Calculated properties

crystal & case & method & remark & ¹⁷O NMR quadrupolar coupling parameter C_Q [MHz] \\
\hline
amorphous In-Ga-Zn-O (In:Ga:Zn = 5:1:3) & O atom (bonded to 3 In; 1.46 Å from the defect) at interstitial H (charge +1; as a hydroxyl; nearest metals In at 2.6 Å, In at 2.6 Å, In at 2.7 Å, In at 2.7 Å and In at 2.8 Å) & LAK on r2SCAN geometries & such values missed their lab check; a learned potential made the glass; the sign means little, as η is near 1 & -1.97 \\
amorphous In-Ga-Zn-O (In:Ga:Zn = 2:1:3) & O atom (bonded to 2 In and 2 Zn; 3.03 Å from the defect) at an O vacancy (charge 0; the missing O was bonded to 2 In and 1 Zn; nearest metals Zn at 1.3 Å, In at 2.1 Å, In at 2.2 Å, Ga at 2.9 Å and Ga at 3.0 Å) & HSE06 on r2SCAN geometries & such values missed their lab check; a learned potential made the glass & 3.90 \\